Relaxed structures from a DFT study of Mg on Si's site next to S on C's site in SiC (P63mc)

They can include metastable forms and reference structures, such as a clean host or a free molecule. Learned potentials proposed many of the starting structures, and made any amorphous part.

A periodic cell (C199MgSSi199, charge +1, net moment 1 μB), relaxed in HSE06:
400
Lattice="15.3638 0 0 -7.6819 13.3055 0 0 0 20.1123" pbc="T T T"
Si -0.001 0 0.002
Si 3.073 0 0.002
Si 6.146 0 0.002
Si 9.22 0 0
Si 12.289 0 0
Si -1.538 2.662 0.002
Si 1.537 2.661 0.002
Si 4.609 2.661 0.002
Si 7.684 2.662 0.002
Si 10.755 2.662 0.001
Si -3.073 5.322 0.001
Si -0.001 5.323 0
Si 3.073 5.324 -0.001
Si 6.146 5.323 0
Si 9.219 5.322 0.001
Si -4.609 7.981 0.002
Si -1.536 7.982 0
Si 1.537 7.983 -0.001
Si 4.609 7.983 -0.001
Si 7.681 7.982 0
Si -6.146 10.644 0.002
Si -3.072 10.644 0.002
Si 0.002 10.643 -0.001
Si 3.073 10.644 -0.001
Si 6.143 10.643 -0.001
C 0 0 1.885
C 3.073 0 1.885
C 6.145 0 1.885
C 9.22 0 1.883
C 12.29 0 1.883
C -1.538 2.662 1.885
C 1.537 2.66 1.886
C 4.608 2.66 1.886
C 7.683 2.662 1.885
C 10.755 2.661 1.885
C -3.073 5.322 1.885
C -0.001 5.323 1.883
C 3.073 5.323 1.881
C 6.146 5.323 1.883
C 9.218 5.322 1.885
C -4.609 7.982 1.885
C -1.536 7.982 1.883
C 1.537 7.983 1.883
C 4.609 7.983 1.883
C 7.682 7.982 1.883
C -6.146 10.645 1.886
C -3.072 10.645 1.886
C 0.002 10.643 1.881
C 3.073 10.644 1.883
C 6.144 10.643 1.881
Si -0.002 1.775 2.512
Si 3.073 1.772 2.516
Si 6.147 1.775 2.512
Si 9.219 1.774 2.514
Si 12.29 1.774 2.514
Si -1.537 4.435 2.514
Si 1.537 4.438 2.509
Si 4.609 4.438 2.509
Si 7.682 4.435 2.514
Si 10.755 4.435 2.514
Si -3.072 7.095 2.513
Si 0.001 7.096 2.511
Si 3.073 7.096 2.511
Si 6.145 7.096 2.511
Si 9.218 7.095 2.513
Si -4.609 9.756 2.51
Si -1.533 9.756 2.507
Si 1.538 9.756 2.511
Si 4.608 9.756 2.511
Si 7.679 9.756 2.507
Si -6.144 12.42 2.515
Si -3.074 12.42 2.515
Si 0.003 12.417 2.508
Si 3.073 12.418 2.511
Si 6.142 12.417 2.508
C -0.002 1.775 4.4
C 3.073 1.772 4.411
C 6.147 1.775 4.4
C 9.219 1.774 4.405
C 12.291 1.774 4.405
C -1.536 4.435 4.405
C 1.537 4.441 4.396
C 4.609 4.441 4.396
C 7.682 4.435 4.405
C 10.755 4.435 4.405
C -3.072 7.096 4.404
C 0.001 7.097 4.402
C 3.073 7.097 4.402
C 6.144 7.097 4.402
C 9.218 7.096 4.404
C -4.609 9.756 4.4
C -1.53 9.754 4.395
C 1.538 9.756 4.402
C 4.607 9.756 4.402
C 7.675 9.754 4.395
C -6.144 12.421 4.409
C -3.075 12.421 4.409
C 0.006 12.415 4.394
C 3.073 12.417 4.401
C 6.139 12.415 4.394
Si 3.073 0.002 5.046
Si -1.537 2.661 5.026
Si 1.534 2.669 5.013
Si 4.612 2.669 5.013
Si 7.683 2.661 5.026
Si 10.755 2.661 5.026
Si -3.073 5.322 5.025
Si 0 5.324 5.022
Si 3.073 5.324 5.021
Si 6.145 5.324 5.022
Si 9.218 5.322 5.025
Si -4.609 7.982 5.022
Si -1.534 7.982 5.02
Si 1.537 7.983 5.023
Si 4.608 7.983 5.023
Si 7.679 7.982 5.02
Si -3.064 10.64 5.004
Si 0.004 10.643 5.019
Si 3.073 10.643 5.022
Si 6.141 10.643 5.019
Si 9.21 10.64 5.004
Si -1.526 13.303 5.011
Si 1.539 13.304 5.021
Si 4.607 13.304 5.021
Si 7.671 13.303 5.011
C -1.538 2.661 6.913
C 1.532 2.681 6.888
C 4.614 2.681 6.888
C 7.683 2.661 6.913
C 10.755 2.662 6.912
C -3.073 5.323 6.912
C -0.001 5.327 6.908
C 3.073 5.324 6.909
C 6.146 5.327 6.908
C 9.218 5.323 6.912
C -4.609 7.983 6.912
C -1.532 7.981 6.907
C 1.538 7.983 6.91
C 4.608 7.983 6.91
C 7.677 7.981 6.907
C -3.053 10.631 6.886
C 0.005 10.641 6.908
C 3.073 10.642 6.91
C 6.14 10.641 6.908
C 9.198 10.631 6.886
C -1.512 13.297 6.885
C 1.542 13.303 6.907
C 4.603 13.303 6.907
C 7.657 13.297 6.885
C 3.073 0.006 6.972
Si 1.463 0.923 7.524
Si 4.682 0.923 7.524
Si 7.696 0.886 7.54
Si 10.755 0.887 7.537
Si 13.814 0.886 7.54
Si 3.073 3.548 7.53
Si 9.219 3.549 7.54
Si 12.29 3.549 7.54
Si -0.005 3.557 7.54
Si 6.15 3.557 7.54
Si -1.536 6.209 7.535
Si 1.537 6.21 7.537
Si 4.609 6.21 7.537
Si 7.681 6.209 7.535
Si 10.755 6.208 7.538
Si -3.066 8.861 7.53
Si 0.004 8.869 7.536
Si 3.073 8.87 7.538
Si 6.142 8.869 7.536
Si 9.211 8.861 7.53
Si -4.609 11.47 7.474
Si -1.527 11.533 7.526
Si 1.54 11.531 7.536
Si 4.605 11.531 7.536
Si 7.673 11.533 7.526
C -4.609 11.226 9.335
C 7.732 0.885 9.435
C 10.755 0.89 9.43
C 13.777 0.885 9.435
C 1.322 0.997 9.351
C 4.824 0.997 9.351
C 3.073 3.546 9.427
C -0.02 3.585 9.434
C 6.166 3.586 9.434
C 9.222 3.553 9.433
C 12.287 3.553 9.433
C -1.541 6.214 9.429
C 1.537 6.212 9.432
C 4.609 6.212 9.432
C 7.687 6.214 9.429
C 10.755 6.21 9.433
C -3.058 8.844 9.428
C 9.203 8.844 9.428
C 0.005 8.87 9.432
C 3.073 8.87 9.432
C 6.14 8.87 9.432
C -1.525 11.535 9.426
C 1.543 11.531 9.432
C 4.603 11.531 9.432
C 7.67 11.535 9.426
Mg 3.073 0.011 9.523
Si 6.185 0.021 10.027
Si 15.324 0.021 10.027
Si 1.511 2.675 10.026
Si 4.634 2.675 10.026
Si 7.688 2.664 10.047
Si 13.821 2.664 10.047
Si 3.073 5.321 10.047
Si 0.012 10.644 10.049
Si 6.133 10.644 10.049
Si 9.239 0.001 10.051
Si 12.27 0.001 10.051
Si 10.755 2.663 10.05
Si -3.074 5.323 10.051
Si -0.006 5.338 10.051
Si 6.151 5.338 10.051
Si 9.219 5.323 10.051
Si -1.52 7.974 10.053
Si 1.541 7.983 10.052
Si 4.605 7.983 10.052
Si 7.665 7.974 10.053
Si 10.755 7.978 10.052
Si -3.024 10.613 10.054
Si 3.073 10.641 10.052
Si 9.17 10.613 10.054
C 6.186 0.003 11.939
C 9.234 0.002 11.941
C 12.275 0.002 11.941
C 15.323 0.003 11.939
C -1.538 2.662 11.94
C 1.515 2.69 11.937
C 4.63 2.69 11.937
C 7.684 2.662 11.94
C 10.755 2.664 11.94
C -3.074 5.323 11.94
C -0.009 5.334 11.94
C 3.073 5.326 11.941
C 6.154 5.334 11.94
C 9.22 5.323 11.94
C -4.609 7.985 11.941
C -1.531 7.972 11.941
C 1.537 7.983 11.941
C 4.609 7.983 11.941
C 7.676 7.972 11.941
C -3.052 10.613 11.947
C 0.006 10.642 11.942
C 3.073 10.644 11.942
C 6.139 10.642 11.942
C 9.198 10.613 11.947
S -4.609 13.291 11.88
Si -0.013 1.781 12.581
Si 6.158 1.781 12.581
Si 9.223 1.776 12.57
Si 12.287 1.776 12.57
Si 3.073 2.015 12.644
Si -1.54 4.437 12.57
Si 7.686 4.437 12.57
Si 10.755 4.435 12.569
Si 1.52 4.468 12.571
Si 4.626 4.468 12.571
Si -3.072 7.092 12.571
Si 0.004 7.096 12.575
Si 3.073 7.1 12.57
Si 6.142 7.096 12.575
Si 9.217 7.092 12.571
Si -4.609 9.744 12.585
Si -1.508 9.724 12.579
Si 7.653 9.724 12.579
Si 1.543 9.754 12.572
Si 4.602 9.754 12.572
Si 0.041 12.417 12.573
Si 3.073 12.416 12.576
Si 6.104 12.417 12.573
Si -6.361 12.303 12.656
Si -2.857 12.303 12.656
C -0.001 1.774 14.471
C 3.073 1.795 14.483
C 6.146 1.774 14.471
C 9.219 1.774 14.463
C 12.29 1.774 14.463
C -1.537 4.436 14.462
C 1.534 4.44 14.464
C 4.611 4.44 14.464
C 7.682 4.436 14.462
C 10.755 4.436 14.461
C -3.072 7.097 14.463
C 0.001 7.097 14.465
C 3.073 7.097 14.462
C 6.144 7.097 14.465
C 9.218 7.097 14.463
C -4.609 9.759 14.472
C -1.532 9.752 14.467
C 1.538 9.756 14.463
C 4.607 9.756 14.463
C 7.677 9.752 14.467
C -6.168 12.407 14.491
C -3.051 12.407 14.491
C 0.007 12.417 14.466
C 3.073 12.417 14.466
C 6.138 12.417 14.466
Si 3.073 0 15.08
Si 6.169 0.007 15.11
Si 9.224 0.002 15.09
Si 12.285 0.002 15.09
Si 15.34 0.007 15.11
Si 1.52 2.676 15.106
Si 4.625 2.676 15.106
Si 7.689 2.665 15.089
Si 10.755 2.663 15.086
Si 13.821 2.665 15.089
Si -0.004 5.325 15.089
Si 3.073 5.327 15.088
Si 6.15 5.325 15.089
Si 9.22 5.321 15.086
Si 12.29 5.321 15.086
Si -1.535 7.977 15.091
Si 1.538 7.983 15.087
Si 4.608 7.983 15.087
Si 7.68 7.977 15.091
Si 10.755 7.976 15.09
Si -3.066 10.623 15.11
Si 0.007 10.642 15.091
Si 3.073 10.644 15.088
Si 6.138 10.642 15.091
Si 9.212 10.623 15.11
C 3.073 0 16.96
C 6.15 0.001 16.981
C 9.219 0.001 16.973
C 12.29 0.001 16.973
C 15.359 0.001 16.981
C -1.538 2.662 16.972
C 1.534 2.663 16.979
C 4.611 2.663 16.979
C 7.683 2.662 16.972
C 10.755 2.662 16.97
C -3.073 5.322 16.97
C -0.001 5.322 16.972
C 3.073 5.322 16.971
C 6.146 5.322 16.972
C 9.219 5.322 16.97
C -4.609 7.982 16.973
C -1.537 7.982 16.973
C 1.537 7.983 16.97
C 4.609 7.983 16.97
C 7.682 7.982 16.973
C -3.071 10.64 16.981
C 0.001 10.644 16.972
C 3.073 10.644 16.971
C 6.144 10.644 16.972
C 9.217 10.64 16.981
Si 1.534 0.888 17.604
Si 4.611 0.888 17.604
Si 7.687 0.89 17.608
Si 10.755 0.889 17.602
Si 13.822 0.89 17.608
Si 9.22 3.549 17.602
Si 12.289 3.549 17.602
Si -0.005 3.551 17.607
Si 3.073 3.552 17.606
Si 6.15 3.551 17.607
Si -1.538 6.208 17.602
Si 1.536 6.21 17.601
Si 4.61 6.21 17.601
Si 7.683 6.208 17.602
Si 10.755 6.207 17.602
Si -3.072 8.864 17.608
Si 0.001 8.869 17.602
Si 3.073 8.87 17.601
Si 6.144 8.869 17.602
Si 9.218 8.864 17.608
Si -4.609 11.53 17.604
Si -1.532 11.529 17.607
Si 1.538 11.532 17.602
Si 4.607 11.532 17.602
Si 7.678 11.529 17.607
C 1.537 0.886 19.49
C 4.608 0.886 19.49
C 7.683 0.888 19.494
C 10.755 0.888 19.49
C 13.827 0.888 19.494
C -0.001 3.548 19.493
C 3.073 3.548 19.492
C 6.146 3.548 19.493
C 9.219 3.548 19.491
C 12.291 3.548 19.491
C -1.537 6.208 19.49
C 1.536 6.209 19.489
C 4.61 6.209 19.489
C 7.683 6.208 19.49
C 10.755 6.209 19.491
C -3.073 8.869 19.494
C 0 8.869 19.49
C 3.073 8.87 19.49
C 6.145 8.869 19.49
C 9.219 8.869 19.494
C -4.609 11.533 19.491
C -1.536 11.531 19.493
C 1.537 11.532 19.49
C 4.609 11.532 19.49
C 7.681 11.531 19.493

A periodic cell (C199MgSSi199), relaxed in HSE06:
400
Lattice="15.3638 0 0 -7.6819 13.3055 0 0 0 20.1123" pbc="T T T"
Si 0 0 0.003
Si 3.073 0 0.003
Si 6.145 0 0.003
Si 9.219 0.001 0.001
Si 12.29 0.001 0.001
Si -1.538 2.662 0.003
Si 1.536 2.662 0.003
Si 4.609 2.662 0.003
Si 7.683 2.662 0.003
Si 10.755 2.662 0.002
Si -3.073 5.322 0.002
Si -0.001 5.323 0.001
Si 3.073 5.324 0
Si 6.146 5.323 0.001
Si 9.219 5.322 0.002
Si -4.609 7.982 0.003
Si -1.536 7.982 0.001
Si 1.536 7.984 0
Si 4.609 7.984 0
Si 7.681 7.982 0.001
Si -6.146 10.645 0.003
Si -3.073 10.645 0.003
Si 0.001 10.644 0
Si 3.073 10.645 0
Si 6.144 10.644 0
C 0 0 1.885
C 3.073 0 1.884
C 6.145 0 1.885
C 9.219 0.001 1.883
C 12.29 0.001 1.883
C -1.538 2.662 1.885
C 1.537 2.661 1.885
C 4.608 2.661 1.885
C 7.683 2.662 1.885
C 10.755 2.662 1.886
C -3.073 5.322 1.886
C -0.001 5.323 1.883
C 3.073 5.324 1.88
C 6.146 5.323 1.883
C 9.218 5.322 1.886
C -4.609 7.982 1.885
C -1.536 7.982 1.883
C 1.536 7.984 1.883
C 4.609 7.984 1.883
C 7.682 7.982 1.883
C -6.146 10.645 1.885
C -3.073 10.645 1.885
C 0.001 10.644 1.88
C 3.073 10.645 1.883
C 6.144 10.644 1.88
Si -0.001 1.775 2.514
Si 3.073 1.772 2.519
Si 6.146 1.775 2.514
Si 9.218 1.774 2.516
Si 12.291 1.774 2.516
Si -1.537 4.436 2.516
Si 1.536 4.438 2.51
Si 4.609 4.438 2.51
Si 7.682 4.436 2.516
Si 10.755 4.436 2.516
Si -3.073 7.096 2.516
Si 0 7.097 2.513
Si 3.073 7.097 2.513
Si 6.145 7.097 2.513
Si 9.218 7.096 2.516
Si -4.609 9.756 2.514
Si -1.534 9.757 2.51
Si 1.537 9.757 2.513
Si 4.608 9.757 2.513
Si 7.679 9.757 2.51
Si -6.143 12.42 2.519
Si -3.075 12.42 2.519
Si 0.002 12.417 2.51
Si 3.073 12.418 2.513
Si 6.143 12.417 2.51
C -0.001 1.775 4.401
C 3.073 1.772 4.409
C 6.147 1.775 4.401
C 9.218 1.774 4.405
C 12.291 1.774 4.405
C -1.536 4.436 4.405
C 1.536 4.442 4.395
C 4.609 4.442 4.395
C 7.682 4.436 4.405
C 10.755 4.436 4.406
C -3.073 7.097 4.405
C 0.001 7.097 4.402
C 3.073 7.098 4.402
C 6.144 7.097 4.402
C 9.218 7.097 4.405
C -4.609 9.756 4.401
C -1.531 9.755 4.395
C 1.538 9.757 4.402
C 4.607 9.757 4.402
C 7.676 9.755 4.395
C -6.143 12.42 4.409
C -3.075 12.42 4.409
C 0.005 12.415 4.395
C 3.073 12.418 4.402
C 6.14 12.415 4.395
Si -1.535 2.661 5.029
Si 1.536 2.669 5.017
Si 4.609 2.669 5.017
Si 7.681 2.661 5.029
Si 10.755 2.661 5.028
Si -3.073 5.323 5.028
Si 0.001 5.324 5.024
Si 3.073 5.325 5.023
Si 6.144 5.324 5.024
Si 9.218 5.323 5.028
Si -4.609 7.985 5.029
Si -1.534 7.984 5.024
Si 1.537 7.984 5.025
Si 4.608 7.984 5.025
Si 7.68 7.984 5.024
Si -3.066 10.641 5.017
Si 0.002 10.644 5.023
Si 3.073 10.644 5.025
Si 6.143 10.644 5.023
Si 9.212 10.641 5.017
Si -1.53 13.302 5.017
Si 1.537 13.304 5.024
Si 4.608 13.304 5.024
Si 7.675 13.302 5.017
Si 3.073 0 5.059
C -1.537 2.661 6.915
C 1.533 2.683 6.887
C 4.613 2.683 6.887
C 7.682 2.661 6.915
C 10.755 2.661 6.913
C -3.073 5.323 6.913
C -0.001 5.327 6.908
C 3.073 5.327 6.909
C 6.146 5.328 6.908
C 9.218 5.323 6.913
C -4.609 7.983 6.915
C -1.532 7.981 6.908
C 1.537 7.984 6.91
C 4.608 7.984 6.91
C 7.678 7.981 6.908
C -3.056 10.631 6.887
C 0.004 10.642 6.909
C 3.073 10.643 6.91
C 6.141 10.642 6.908
C 9.201 10.631 6.887
C -1.516 13.298 6.887
C 1.541 13.304 6.908
C 4.604 13.304 6.908
C 7.661 13.298 6.887
C 3.073 0 6.963
Si 1.478 0.921 7.53
Si 4.668 0.921 7.53
Si 7.689 0.884 7.543
Si 10.755 0.886 7.539
Si 13.82 0.884 7.543
Si 3.073 3.549 7.53
Si 9.218 3.548 7.542
Si 12.291 3.548 7.542
Si -0.001 3.557 7.543
Si 6.146 3.557 7.543
Si -1.535 6.21 7.539
Si 1.536 6.211 7.538
Si 4.609 6.211 7.538
Si 7.68 6.21 7.539
Si 10.755 6.21 7.542
Si -3.066 8.866 7.543
Si 0.001 8.87 7.538
Si 3.073 8.871 7.539
Si 6.144 8.87 7.538
Si 9.211 8.866 7.543
Si -4.609 11.464 7.53
Si -1.536 11.531 7.531
Si 1.537 11.531 7.538
Si 4.608 11.531 7.538
Si 7.681 11.531 7.53
C 7.728 0.883 9.436
C 10.755 0.888 9.431
C 13.781 0.883 9.436
C 1.326 1.008 9.351
C 4.819 1.008 9.351
C -0.02 3.591 9.436
C 3.073 3.551 9.427
C 6.165 3.591 9.436
C 9.221 3.55 9.434
C 12.288 3.55 9.434
C -1.537 6.209 9.431
C 1.536 6.214 9.433
C 4.609 6.214 9.433
C 7.682 6.209 9.431
C 10.755 6.206 9.434
C -3.046 8.833 9.436
C 9.191 8.833 9.436
C 0.004 8.869 9.433
C 3.073 8.871 9.433
C 6.141 8.869 9.433
C -4.609 11.29 9.351
C -1.534 11.53 9.427
C 1.54 11.529 9.433
C 4.605 11.529 9.433
C 7.679 11.53 9.427
Mg 3.073 0.001 9.549
Si 6.169 0.018 10.02
Si 9.235 0 10.049
Si 12.274 0 10.049
Si 15.339 0.018 10.02
Si -1.538 2.662 10.045
Si 1.509 2.673 10.02
Si 4.637 2.673 10.02
Si 7.683 2.662 10.045
Si 10.755 2.661 10.05
Si -3.073 5.323 10.049
Si -0.008 5.338 10.049
Si 3.073 5.321 10.045
Si 6.153 5.338 10.049
Si 9.218 5.323 10.049
Si -4.609 7.982 10.045
Si -1.527 7.969 10.049
Si 7.673 7.969 10.049
Si -3.076 10.615 10.02
Si -0.001 10.645 10.045
Si 6.146 10.645 10.045
Si 9.222 10.615 10.02
Si 1.538 7.985 10.051
Si 4.607 7.985 10.051
Si 3.073 10.642 10.051
S 3.073 0 11.893
C 6.183 0.002 11.938
C 9.233 0.001 11.941
C 12.276 0.001 11.941
C 15.326 0.002 11.938
C -1.537 2.662 11.941
C 1.515 2.693 11.938
C 4.63 2.693 11.938
C 7.682 2.662 11.941
C 10.755 2.663 11.94
C -3.074 5.322 11.94
C -0.009 5.335 11.941
C 3.073 5.328 11.941
C 6.154 5.335 11.941
C 9.219 5.322 11.94
C -4.609 7.983 11.941
C -1.53 7.97 11.941
C 1.537 7.984 11.942
C 4.609 7.984 11.942
C 7.675 7.97 11.941
C -3.056 10.611 11.938
C 0.004 10.642 11.941
C 3.073 10.644 11.942
C 6.141 10.642 11.941
C 9.201 10.611 11.938
Si -0.009 1.78 12.578
Si 6.155 1.78 12.578
Si 9.221 1.776 12.568
Si 12.288 1.776 12.568
Si 3.073 2.016 12.646
Si -1.539 4.437 12.568
Si 7.685 4.437 12.568
Si 10.755 4.436 12.567
Si 1.52 4.468 12.569
Si 4.626 4.468 12.569
Si -3.073 7.093 12.568
Si 0.002 7.098 12.573
Si 3.073 7.102 12.568
Si 6.143 7.098 12.573
Si 9.218 7.093 12.568
Si -4.609 9.747 12.578
Si -1.517 9.727 12.569
Si 7.662 9.727 12.569
Si 1.54 9.755 12.568
Si 4.605 9.755 12.569
Si -6.355 12.298 12.646
Si -2.863 12.298 12.646
Si 0.036 12.417 12.569
Si 3.073 12.416 12.573
Si 6.109 12.417 12.569
C 0 1.774 14.471
C 3.073 1.8 14.488
C 6.145 1.774 14.471
C 9.219 1.774 14.463
C 12.29 1.774 14.463
C -1.537 4.436 14.463
C 1.534 4.442 14.465
C 4.611 4.442 14.465
C 7.682 4.436 14.463
C 10.755 4.435 14.461
C -3.072 7.096 14.463
C 0.001 7.097 14.466
C 3.073 7.098 14.462
C 6.144 7.097 14.466
C 9.218 7.096 14.463
C -4.609 9.758 14.471
C -1.532 9.752 14.465
C 1.538 9.757 14.462
C 4.608 9.757 14.462
C 7.677 9.752 14.465
C -6.168 12.406 14.488
C -3.051 12.406 14.488
C 0.007 12.418 14.465
C 3.073 12.417 14.466
C 6.139 12.418 14.465
Si 3.073 0 15.076
Si 6.166 0.006 15.106
Si 9.223 0.002 15.088
Si 12.286 0.002 15.088
Si 15.343 0.006 15.106
Si 1.521 2.677 15.106
Si 4.624 2.677 15.106
Si 7.687 2.665 15.087
Si 10.755 2.663 15.084
Si 13.822 2.665 15.087
Si -3.074 5.322 15.084
Si -0.004 5.326 15.088
Si 3.073 5.328 15.087
Si 6.149 5.326 15.088
Si 9.219 5.322 15.084
Si -1.535 7.978 15.088
Si 1.537 7.984 15.086
Si 4.608 7.984 15.086
Si 7.68 7.978 15.088
Si 10.755 7.977 15.087
Si -3.067 10.624 15.106
Si 0.005 10.642 15.087
Si 3.073 10.644 15.086
Si 6.14 10.642 15.087
Si 9.212 10.624 15.106
C 3.073 0 16.959
C 6.15 0.001 16.98
C 9.219 0.001 16.972
C 12.29 0.001 16.972
C 15.36 0.001 16.98
C -1.538 2.662 16.972
C 1.533 2.665 16.98
C 4.612 2.665 16.98
C 7.683 2.662 16.972
C 10.755 2.662 16.97
C -3.073 5.322 16.97
C -0.001 5.323 16.972
C 3.073 5.323 16.971
C 6.147 5.323 16.972
C 9.219 5.322 16.97
C -4.609 7.982 16.972
C -1.537 7.983 16.972
C 1.537 7.984 16.97
C 4.609 7.984 16.97
C 7.682 7.983 16.972
C -3.072 10.641 16.98
C 0.001 10.644 16.971
C 3.073 10.644 16.97
C 6.145 10.644 16.971
C 9.217 10.641 16.98
Si 1.535 0.888 17.603
Si 4.611 0.888 17.603
Si 7.686 0.89 17.607
Si 10.755 0.889 17.601
Si 13.823 0.89 17.607
Si 9.22 3.549 17.601
Si 12.289 3.549 17.601
Si -0.005 3.551 17.607
Si 3.073 3.553 17.606
Si 6.15 3.551 17.607
Si -1.538 6.209 17.601
Si 1.535 6.211 17.601
Si 4.61 6.211 17.601
Si 7.683 6.209 17.601
Si 10.755 6.208 17.601
Si -3.073 8.865 17.607
Si 0 8.869 17.601
Si 3.073 8.871 17.6
Si 6.145 8.869 17.601
Si 9.218 8.865 17.606
Si -4.609 11.53 17.603
Si -1.533 11.53 17.606
Si 1.538 11.532 17.601
Si 4.608 11.532 17.601
Si 7.678 11.53 17.606
C 1.537 0.887 19.49
C 4.608 0.887 19.49
C 7.682 0.888 19.494
C 10.755 0.889 19.49
C 13.827 0.888 19.494
C -0.001 3.549 19.494
C 3.073 3.549 19.492
C 6.146 3.549 19.494
C 9.219 3.549 19.491
C 12.29 3.549 19.491
C -1.538 6.209 19.49
C 1.536 6.21 19.489
C 4.61 6.21 19.489
C 7.683 6.209 19.49
C 10.755 6.209 19.491
C -3.073 8.87 19.494
C 0 8.87 19.489
C 3.073 8.871 19.489
C 6.146 8.87 19.489
C 9.219 8.87 19.494
C -4.609 11.533 19.49
C -1.536 11.531 19.492
C 1.537 11.532 19.489
C 4.609 11.532 19.489
C 7.681 11.531 19.492
